Computed values

compound; symmetry; system; theory; remark; formation energy E_f [eV]
Sc5Rh2In4; Pbam; V_In^0 defect, Wyckoff position 4h (0.2, 0.57, 0.5), in the In-rich limit; DFT-r2SCAN; ends as Rh on In's site beside a vacancy of Rh; 1.90